## monoclinic HfO2 (P21/c), Se on O's site, charge -1, spin 1/2, on the O site with 3 Hf at a mean 2.08 Å, about C1 symmetry, nucleus: Hf with 6 O at 2.13 to 2.25 Å and 1 Se at 2.47 Å, with the most spin
DD-PBE0 on HSE06 geometries results
remark: hardly checked against measurements for such a metal; the orbital term is left out, and may be large; the isotropic part lacks core polarization
isotropic ¹⁷⁷Hf hyperfine coupling a: -23.5 MHz
axial ¹⁷⁷Hf hyperfine coupling b (A∥ = a + 2b): -6.67 MHz